Simulation summary

antipolar orthorhombic (Pbca) ZrO2 co-doped with 3.12 cat.% Mg and 3.12 cat.% Mo, fully relaxed, single Zr30MgMoO64 SQS | r2SCAN+rVV10 | effective coordination number of magnesium: 6.3 | average first-shell bond length of Mg: 2.170 angstrom | effective coordination number of zirconium: 6.8 | average first-shell bond length of Zr: 2.146 angstrom | effective coordination number of molybdenum: 6.4 | average first-shell bond length of Mo: 1.976 angstrom